Simulation summary

formula	symmetry	case	functional	remark	result
ScGaAl₂N₄	R3m	+2.25% (0001) biaxial strain, out-of-plane dimension fixed	HSE06	-	calculated direct band gap 3.622 eV
VZn₂Al	P4/mmm	-	PBEsol	-	calculated energy gap 0.0 eV
Sn₃TeS₃Se₂	P3m1	-	LDA	-	density of states within about 0.2 eV of the Fermi energy 0.158 states/eV per atom
PtCu3	Pm-3m	-1.2% biaxial strain in the (001) plane	SevenNet-0 (machine-learned potential)	without LO-TO splitting	highest Γ-point phonon frequency 222 cm^-1
Rb₅HBr₃F	Cm	-	PBEsol	without LO-TO splitting	highest Γ-point phonon frequency 530 cm^-1
Ge₄S₅O₃	P1	-	r2SCAN+rVV10	-	formation enthalpy -0.9 eV per atom
Na₂TeSOF₄	Cm	-	r2SCAN	-	calculated density 3.255 g/cm³; average nearest-neighbor distance 2.034 Å; lattice parameter a 11.27 Å; b lattice parameter 5.623 Å; c 5.257 Å; conventional unit cell angle β 114.3 deg
TiNb₂C₂	R3̄m	-	vdW-DF-cx	-	density of states within about 0.2 eV of the Fermi energy 0.288 states/eV per atom
Sc₂RuPd	P4/mmm	-	MACE-MPA-0 (machine-learned potential)	-	average volume per atom 17 Å3/atom
HfPt₂S₆	C2/m	-	rVV10	-	formation enthalpy -0.8 eV per atom
mercury(II) molybdate (HgMoO₄)	C2/c	-	DD-RSH-CAM	-	calculated energy gap 4.5 eV
Ba₂TlIO₆	R3̄	-	r2SCAN+D3(BJ)	without LO-TO splitting	highest Γ-point phonon frequency 656 cm^-1
WNbGe₂	P6̄m2	-	LDA	-	formation enthalpy -0.1 eV per atom
LaCuPdIn	R3m	-	PBEsol	-	density of states within about 0.2 eV of the Fermi energy 0.729 states/eV per atom; mean carrier speed at the Fermi energy 4.380 10⁵ m/s; G_VRH 28.87 GPa; polycrystalline Young's modulus (Hill) 76.49 GPa; C11 133.1 GPa; C12 73.69 GPa
Al₅Si	Cmmm	-	OFR2	-	average volume per atom 16 Å3/atom
La₂AlGaO₆	R3̄	-	r2SCAN-L	-	formation enthalpy -3.2 eV per atom
Ga₂NAs	P3m1	+1% (112̄0) biaxial strain	SevenNet-0 (machine-learned potential)	-	average volume per atom 18 Å3/atom
Ti₂RuZn	P4/mmm	-	PBEsol	-	formation enthalpy -0.5 eV per atom
Pb₂CuO₄	I4/mmm	-	optB86b-vdW	-	formation enthalpy -1.0 eV per atom
TiMoSi₂	Pmn2₁	-	r2SCAN	-	formation enthalpy -0.5 eV per atom
lithium thioindate (LiInS₂)	P4̄m2	-	PBEsol on HSE06 bands with spin–orbit coupling	-	electron mobility (directional average, 300 K) 200.4 cm² V⁻¹ s⁻¹; μ_n (⊥ c, T = 300 K) 195.2 cm² V⁻¹ s⁻¹; c-axis electron mobility at 300 K 210.8 cm² V⁻¹ s⁻¹; orientation-averaged mobility of holes at 300 K 16.84 cm² V⁻¹ s⁻¹; hole drift mobility μ_p (⊥ c, T = 300 K) 16.81 cm² V⁻¹ s⁻¹; hole mobility μ_h along [001] at 300 K 16.91 cm² V⁻¹ s⁻¹
Cl	Cmce	at 8 GPa	BLYP+D3	-	wavenumber of the lowest-lying optical phonon at the Brillouin zone centre (negative if imaginary) 35.34 cm^-1
IrPdGe	P6̄2m	-	TM	-	average volume per atom 15 Å3/atom
NbSi₃CGe₃	R3m	-	r2SCAN	-	calculated density 4.474 g/cm³; average nearest-neighbor distance 2.233 Å; lattice parameter a 3.798 Å; c 36.28 Å; average distance from the Nb site to its 3 nearest neighbors 2.193 Å
Lu₃CuO₆	P1̄	-	DD-r2SCANH+SOC	-	calculated energy gap 2.3 eV
FrAu₃S₂	P3̄m1	-	PBEsol	-	direction-averaged hole mass m_h (harmonic mean) 0.464 m0; G_VRH 5.40 GPa; polycrystalline Young's modulus (Hill) 14.08 GPa; C11 24.84 GPa; C12 11.28 GPa
Ta2Al	P-62m	-	HSE06	without LO-TO splitting	highest Γ-point phonon frequency 334 cm^-1
GaAlN2	R3m	+3.6% biaxial strain in the (0001) plane, other dimensions held	DD-r2SCANH	-	calculated energy gap 3.9 eV
Hf₄GeSn₃	P4̄3m	-	PBEsol	-	wavenumber of the lowest-lying optical phonon at the Brillouin zone centre (negative if imaginary) -32.65 cm^-1
NbWHfC3	P3m1	-	r2SCAN	-	wavenumber of the lowest-lying optical phonon at the Brillouin zone centre (negative if imaginary) 87.48 cm^-1
LiCu₃TiTe₄	P4̄3m	-	r2SCAN	-	average volume per atom 25 Å3/atom
Cs3Li3P2	R-3m	-	WC	doubtful	direction-averaged hole mass m_h (harmonic mean) 2.045 m0